First-principles data

Calculations on an H atom (neighbours In at 1.88 Å (which has 5 O), In at 1.94 Å (4 O); nearest O at 2.53 and 2.71 Å) at an O vacancy holding two H (charge +2; as one H on metal and a hydroxyl; the missing O was bonded to 2 In and 1 Ga; nearest metals In at 2.0 Å, In at 2.1 Å, Ga at 2.8 Å, Ga at 3.0 Å and Ga at 3.4 Å) in amorphous In-Ga-Zn oxide (In:Ga:Zn = 3:2:1) with LAK on r2SCAN geometries (remark: such values missed their lab check, which had only other elements; a learned potential made the glass) yield an electric quadrupole coupling constant C_Q of the ²H nucleus of 0.062 MHz and an asymmetry parameter η of the electric field gradient tensor of 0.23.
With HSE06 on r2SCAN geometries, we obtain for an H atom (neighbours Ga at 1.54 Å (which has 4 O); nearest O at 2.59 and 2.59 Å; H at 2.26 Å) at an O vacancy holding two H (charge 0; as two H on metals; the missing O was bonded to 1 In and 2 Ga; nearest metals Ga at 1.9 Å, Ga at 2.0 Å, In at 2.5 Å, In at 3.1 Å and In at 3.3 Å) in a-In-Ga-O (cation ratio In:Ga = 2:1) (remark: such values missed their lab check, which had only other elements; a learned potential made the glass) an electric quadrupole coupling constant C_Q of the ²H nucleus of 0.077 MHz and an asymmetry parameter η of the electric field gradient tensor of 0.06.